First-principles data

shorted FeCAP made of (001)-oriented Pca21 Hf0.5Zr0.5O2 and (111)-oriented, titanium-terminated TiN electrodes, 8 cation planes thick, ordered alloy, rock-salt TiN strained to fit the film, abrupt single-domain model, polarization counted from cubic fluorite, with Ta in place of all the outermost cations and 1/2 O added for each outermost cation at its top interface, polarized away from the top interface by RPBE on r²SCAN+rVV10 geometries (remark: the same calculation in HSE06 missed its lab check; the film became distorted at an interface) -> n-type SBH (polarization away from the interface) 1.16 eV, electron Schottky barrier height with polarization pointing toward the interface 0.30 eV, Schottky barrier for holes ΦBp (P away from the contact) 2.96 eV, Φp (P pointing toward the interface) 3.82 eV